Computed values

Compound, System, Functional, Remark, Result
ZnF2(110) surface, "reaction Zn* + 2 F* + Hhfac(g) → Zn vacancy + ZnF(hfac)(g) + HF(g) at a top Zn atom (originally bonded to 5 F), in-plane supercell area: 1.65 nm2", RPBE//r2SCAN+rVV10, r2SCAN+rVV10 missed its lab check on which materials etch, overall reaction energy per atom removed 1.59 eV
an interstitial O2 molecule in amorphous In-Ga-Zn oxide (In:Ga:Zn = 5:1:6), "at a site beside a void where it rests at charge 0 as a triplet O2 molecule, with O bonded to Zn at 2.41 Å, and O bonded to Zn at 2.44 Å, Zn at 2.47 Å, Fermi level at the conduction band minimum, against O2 gas", r2SCAN meta-GGA, "a learned potential made the glass; not checked against measurements, and a related check on crystals missed; without dispersion; one site in one model", formation energy (charge 0) 0.81 eV; formation energy (charge -1) 0.48 eV